| compound | symmetry | expt. | functional | remark | result |
|---|---|---|---|---|---|
| Ti₄NaSiN₃ | Cmcm, #63 | - | r²SCAN | - | largest local moment 0.07 μB; μ_0M 0.02 T; Fermi-level spin polarization magnitude 14 % |
| vanadium dioxide(M1) | - | - | r²SCAN | - | largest local moment 0.86 μB; μ_0M 0.40 T; Fermi-level spin polarization magnitude 100 %; magnetic energy difference ΔE = E_other − E_FM (lowest-energy other order) 55 meV per magnetic atom |
| Rh3Pd2Be3 | P4/mmm | - | LDA | the magnetic order is undecided | largest local moment 0.63 μB; μ_0M 0.12 T; Fermi-level spin polarization magnitude 20 %; magnetic energy difference ΔE = E_other − E_FM (lowest-energy other order) 1 meV per magnetic atom |
| Ni₅Zr | P6₃mc, #186 | - | r²SCAN | - | largest local moment 0.59 μB; μ_0M 0.32 T; Fermi-level spin polarization magnitude 39 %; magnetic energy difference ΔE = E_other − E_FM (lowest-energy other order) 16 meV per magnetic atom |
| BaFeS₂O₈ | P-1, #2 | - | r²SCAN+U | the magnetic order is undecided | largest local moment 3.49 μB; μ_0M 0.00 T; magnetic energy difference ΔE = E_other − E_FM (lowest-energy other order) 0.0 meV per magnetic atom |
| ScCo2Si | Cmcm | - | r²SCAN | - | largest local moment 1.22 μB; μ_0M 0.00 T; Fermi-level spin polarization magnitude 0.00 %; magnetic energy difference ΔE = E_other − E_FM (lowest-energy other order) -58 meV per magnetic atom |
| SrLa2Al3O9 | P-3m1 | - | r²SCAN | the magnetic order is undecided | largest local moment 0.12 μB; μ_0M 0.07 T; Fermi-level spin polarization magnitude 61 % |
| monoclinic sodium cobalt silicate | - | Na2CoSiO4 (phase not stated): ordered moment = 2.7 μB (for Co, 1.2 K) | r²SCAN+U | - | largest local moment 2.50 μB; μ_0M 0.00 T; magnetic energy difference ΔE = E_other − E_FM (lowest-energy other order) -1 meV per magnetic atom |
| MnReO5 | P21/c | - | r²SCAN | - | largest local moment 3.11 μB; μ_0M 0.00 T; magnetic energy difference ΔE = E_other − E_FM (lowest-energy other order) -38 meV per magnetic atom |
| BaSrTcO5 | Pnma | - | r²SCAN | the magnetic order is undecided | largest local moment 0.44 μB; μ_0M 0.00 T; magnetic energy difference ΔE = E_other − E_FM (lowest-energy other order) -2 meV per magnetic atom |
| CdNi₁₂O₁₆H₁₀F₄ | C2/m, #12 | - | r²SCAN+U | the magnetic order is undecided | largest local moment 1.70 μB; μ_0M 0.24 T; magnetic energy difference ΔE = E_other − E_FM (lowest-energy other order) -51 meV per magnetic atom |
| Ti₁₅AuCa₁₆O₄₈ | P1, #1 | - | r²SCANh | the magnetic order is undecided | largest local moment 0.37 μB; μ_0M 0.01 T |